{"compound": "CaCdO2", "space_group": "P4/mmm", "method": "LDA", "remark": "without LO-TO splitting", "highest zone-center phonon frequency [cm-1]": 419}
{"compound": "La4N3", "space_group": "Pm-3m", "system": "keeping the Y4N3 lattice", "method": "PBEsol", "calculated band gap [eV]": 0.00}
{"compound": "MgZn2SSe2", "space_group": "I-4m2", "method": "PBEsol", "static dielectric constant": 8.9}
{"compound": "Al2BP2As", "space_group": "P3m1", "system": "+1% biaxial strain parallel to (0001), zero out-of-plane strain", "method": "HSE06", "calculated band gap [eV]": 1.83}
{"compound": "CaAl2Se4", "space_group": "I-42m", "method": "PET-OMAD-S (machine-learned potential)", "elastic constant C11 [GPa]": 37.70, "elastic constant C12 [GPa]": 51.50, "elastic constant C13 [GPa]": 22.09, "elastic constant C33 [GPa]": 39.70, "elastic constant C44 [GPa]": -126.8}
{"compound": "Cs4InF5", "space_group": "I4", "method": "PET-MAD-S 1.6 (machine-learned potential)", "remark": "without LO-TO splitting", "highest zone-center phonon frequency [cm-1]": 338}
{"compound": "cubic ZnTe", "system": "(001) plane strained biaxially by -1%", "method": "DD-RSH-CAM", "calculated band gap [eV]": 2.63, "expt.": "unstrained ZnTe (sphalerite, F-43m): band gap 2.25 eV (at Γ)"}
{"compound": "rock-salt NaCl", "space_group": "Fm-3m", "method": "PBEsol", "highest zone-centre vibration of the computed cell [cm⁻¹]": 186.3}
{"compound": "MgCuPtAl", "space_group": "F-43m", "method": "rVV10", "density of states within about 0.2 eV of the Fermi level [states/eV per atom]": 0.299, "mean Fermi velocity [10⁵ m/s]": 10.59}
{"compound": "TiPd3Au2", "space_group": "Cmmm", "method": "SevenNet-l3i5 (machine-learned potential)", "volume [Å³/atom]": 16.2}
{"compound": "Au3Cu", "space_group": "Pm-3m", "system": "(110) plane strained biaxially by +2%", "method": "EAM (force field)", "lowest optical phonon at the zone centre (negative if imaginary) [cm⁻¹]": 71.60}
{"compound": "CuAl2AsSe2", "space_group": "I-4m2", "method": "M05-2X", "calculated band gap [eV]": 4.44}
{"compound": "Ba2Au", "space_group": "P-3m1", "method": "LDA", "density of states within about 0.2 eV of the Fermi level [states/eV per atom]": 0.756, "mean Fermi velocity [10⁵ m/s]": 4.501}
{"compound": "Ta2Ti2MoP5", "space_group": "P-6m2", "method": "HSE06", "remark": "doubtful: it includes the strain energy of another functional's geometry", "formation energy [eV/atom]": -1.02}
{"compound": "ZrPdAg", "space_group": "P4/nmm", "method": "r2SCAN", "formation energy [eV/atom]": -0.40}
{"compound": "NaLiSe", "space_group": "P4/nmm", "method": "PBEsol", "remark": "doubtful", "hole mass (harmonic mean over directions) [m_e]": 0.565}
{"compound": "MnRu2Sn", "space_group": "Fm-3m", "method": "OFR2", "remark": "not the ground state", "formation energy [eV/atom]": -0.12}
{"compound": "In2TiF6", "space_group": "C2/m", "method": "HISS", "calculated smallest direct gap [eV]": 2.536}
{"compound": "Sr2NiCuSb2", "space_group": "P-6m2", "method": "r2SCAN", "remark": "doubtful", "resistivity from phonons at 300 K (along c) [μΩ cm]": 675.0}
{"compound": "RbIO3", "space_group": "Pmn21", "system": "keeping the CsIO3 lattice", "method": "PBEsol", "remark": "without LO-TO splitting", "highest zone-center phonon frequency [cm-1]": 765}
{"compound": "Rb2Cu2SSe", "space_group": "Amm2", "method": "PBEsol", "remark": "without LO-TO splitting", "highest zone-center phonon frequency [cm-1]": 413}
{"compound": "Cd3HgTe4", "space_group": "R3m", "system": "+2.25% uniaxial strain along [1-100], other dimensions held", "method": "PBEsol", "energy relative to the unstrained cell [meV/atom]": 3.412, "uniaxial stress, positive in tension [GPa]": 1.401}
{"compound": "hexagonal Y2O3", "space_group": "P-3m1", "method": "HSE06", "calculated smallest direct gap [eV]": 6.029, "expt.": "Y2O3 (cubic, Ia-3): band gap 5.6 eV"}
{"compound": "InAlN2", "space_group": "P3m1", "system": "at 4 GPa", "method": "r2SCAN", "lattice constant a [Å]": 3.282, "lattice constant c [Å]": 5.423, "density [g/cm³]": 5.576, "mean distance to the nearest neighbour [Å]": 1.937, "shortest distance from Al to its first shell of neighbours [Å]": 1.847, "longest distance from Al to its first shell of neighbours [Å]": 1.970}